crystal, case, method, remark, result
a-InGaZnO4 obtained at a quenching rate of 3 K ps⁻¹, "Ga atom (bonded to 5 O at 1.83 to 2.15 Å), defect-free, quenched sample 1", HSE06 on r²SCAN geometries, such values missed their lab check; a learned potential made the glass, ⁷¹Ga quadrupole coupling C_Q (eQV_zz/h) 9.6 MHz
amorphous Ga2O3, "Ga atom (bonded to 6 O; to 4 O without the defect; 3.55 Å from the defect) at an O vacancy holding one H (charge +1; as H on metal; the missing O was bonded to 3 Ga; nearest metals Ga at 1.7 Å, Ga at 1.8 Å, Ga at 2.4 Å, Ga at 3.0 Å and Ga at 3.1 Å)", DFT (r2SCAN), such values missed their lab check; a learned potential made the glass; includes a lasting rearrangement of the glass, ⁷¹Ga quadrupole coupling C_Q (eQV_zz/h) -13.4 MHz; electric field gradient asymmetry parameter 0.34
amorphous In-Ga-Zn oxide (In:Ga:Zn = 3:1:2), "Ga atom (bonded to 4 O at 1.84 to 1.87 Å), defect-free, quenched sample 6", LAK on r²SCAN geometries, such values missed their lab check; a learned potential made the glass, ⁷¹Ga quadrupole coupling C_Q (eQV_zz/h) 8.7 MHz
amorphous oxide of Ga and Zn in the atomic ratio 2:1, "Ga atom (bonded to 4 O; 3.57 Å from the defect) at an O vacancy (charge +2; the missing O was bonded to 3 Ga; nearest metals Ga at 2.0 Å, Ga at 2.2 Å, Ga at 2.4 Å, Zn at 3.1 Å and Ga at 3.1 Å)", HSE06 on r²SCAN geometries, such values missed their lab check; a learned potential made the glass, ⁷¹Ga quadrupole coupling C_Q (eQV_zz/h) 23.7 MHz
amorphous oxide of In and Ga in the atomic ratio 3:1, "Ga atom (bonded to 4 O at 1.82 to 1.89 Å), defect-free, quenched sample 3", r²SCAN with semicore states, such values missed their lab check; a learned potential made the glass, ⁷¹Ga quadrupole coupling C_Q (eQV_zz/h) 22.6 MHz
amorphous oxide of Ga and Zn in the atomic ratio 5:1, "Ga atom (neighbours O at 1.84, 1.84 and 1.88 Å; H at 1.55 Å; nearest metal Zn at 3.01 Å; 1.55 Å from the defect) at an O vacancy holding one H (charge -1; as H on metal; the missing O was bonded to 2 Ga and 2 Zn; nearest metals Ga at 1.4 Å, Ga at 1.7 Å, Ga at 2.1 Å, Ga at 3.0 Å and Ga at 3.6 Å)", DFT (r2SCAN), "such values missed their lab check; a learned potential made the glass; metals trap two of the electrons, and in HSE06 such forms are almost never as stable as charge +1; the sign means little, as η is near 1", ⁷¹Ga quadrupole coupling C_Q (eQV_zz/h) 20.6 MHz; electric field gradient asymmetry parameter 0.91
amorphous In-Ga-Zn oxide (In:Ga:Zn = 1:4:1), "Ga atom (neighbours O at 1.83, 1.86, 1.88 and 1.91 Å; nearest metal Ga at 2.99 Å; 3.99 Å from the defect) at an O vacancy (charge +2; the missing O was bonded to 1 In and 2 Ga; nearest metals Ga at 2.6 Å, In at 2.7 Å, Ga at 3.1 Å, Ga at 3.3 Å and Zn at 3.4 Å)", DFT (r2SCAN), such values missed their lab check; a learned potential made the glass; includes a lasting rearrangement of the glass, ⁷¹Ga quadrupole coupling C_Q (eQV_zz/h) -8.9 MHz; electric field gradient asymmetry parameter 0.88
non-crystalline In–Ga–Zn oxide with [In]:[Ga]:[Zn] = 2:2:1, "Ga atom (bonded to 4 O at 1.82 to 1.87 Å), defect-free, quenched sample 2", DFT (r2SCAN), such values missed their lab check; a learned potential made the glass, ⁷¹Ga quadrupole coupling C_Q (eQV_zz/h) -15.0 MHz; electric field gradient asymmetry parameter 0.76
non-crystalline In–Ga–Zn oxide with [In]:[Ga]:[Zn] = 1:1:4, "Ga atom (bonded to 4 O at 1.82 to 1.87 Å) (the highest in coupling of 3 such), defect-free, quenched sample 2", r²SCAN with semicore states, such values missed their lab check; a learned potential made the glass, ⁷¹Ga quadrupole coupling C_Q (eQV_zz/h) 18.3 MHz
amorphous In-Ga oxide (In:Ga = 1:5), "Ga atom (bonded to 5 O; to 6 O without the defect; 2.30 Å from the defect) at an O vacancy (charge 0; the missing O was bonded to 3 Ga; nearest metals Ga at 1.4 Å, Ga at 1.5 Å, Ga at 2.3 Å, Ga at 2.7 Å and Ga at 3.4 Å)", HSE06 on r²SCAN geometries, such values missed their lab check; a learned potential made the glass; includes a lasting rearrangement of the glass, ⁷¹Ga quadrupole coupling C_Q (eQV_zz/h) -18.8 MHz
non-crystalline In–Ga–Zn oxide with [In]:[Ga]:[Zn] = 2:1:1, "Ga atom (bonded to 4 O at 1.85 to 1.89 Å), defect-free, quenched sample 3", HSE06 on r²SCAN geometries, such values missed their lab check; a learned potential made the glass, ⁷¹Ga quadrupole coupling C_Q (eQV_zz/h) -8.7 MHz
amorphous In-Ga-Zn oxide (In:Ga:Zn = 1:3:2), "Ga atom (bonded to 4 O; 3.14 Å from the defect) at an O vacancy holding two H (charge 0; as two H on metals; the missing O was bonded to 1 In, 1 Ga and 2 Zn; nearest metals Zn at 1.7 Å, Ga at 1.9 Å, Zn at 2.3 Å, In at 2.4 Å and Zn at 3.5 Å)", HSE06 on r²SCAN geometries, such values missed their lab check; a learned potential made the glass, ⁷¹Ga quadrupole coupling C_Q (eQV_zz/h) 17.7 MHz
amorphous In-Ga oxide (In:Ga = 1:2), "Ga atom (bonded to 5 O at 1.86 to 2.02 Å), defect-free, quenched sample 1", LAK on r²SCAN geometries, such values missed their lab check; a learned potential made the glass, ⁷¹Ga quadrupole coupling C_Q (eQV_zz/h) 14.9 MHz
amorphous In-Ga oxide (In:Ga = 2:1), "Ga atom (bonded to 4 O; 3.14 Å from the defect) at an O vacancy (charge +2; the missing O was bonded to 1 In and 2 Ga; nearest metals Ga at 2.3 Å, Ga at 2.4 Å, In at 2.4 Å, Ga at 3.1 Å and Ga at 3.1 Å)", LAK on r²SCAN geometries, such values missed their lab check; a learned potential made the glass; the structure isn't a minimum in HSE06; includes a lasting rearrangement of the glass, ⁷¹Ga quadrupole coupling C_Q (eQV_zz/h) -7.3 MHz
amorphous oxide of Ga and Zn in the atomic ratio 1:1, "Ga atom (bonded to 4 O; 3.90 Å from the defect) at an O vacancy (charge +2; the missing O was bonded to 2 Ga and 1 Zn; nearest metals Zn at 2.7 Å, Ga at 2.7 Å, Ga at 3.1 Å, Zn at 3.7 Å and Ga at 3.8 Å)", HSE06 on r²SCAN geometries, such values missed their lab check; a learned potential made the glass, ⁷¹Ga quadrupole coupling C_Q (eQV_zz/h) 10.2 MHz
non-crystalline In–Ga–Zn oxide with [In]:[Ga]:[Zn] = 1:2:1, "Ga atom (bonded to 4 O; 3.42 Å from the defect) at an O vacancy holding two H (charge 0; as two H on metals; the missing O was bonded to 1 Ga and 3 Zn; nearest metals Zn at 1.7 Å, Zn at 1.9 Å, Zn at 1.9 Å, Ga at 2.4 Å and In at 3.5 Å)", HSE06 on r²SCAN geometries, such values missed their lab check; a learned potential made the glass; includes a lasting rearrangement of the glass, ⁷¹Ga quadrupole coupling C_Q (eQV_zz/h) 13.8 MHz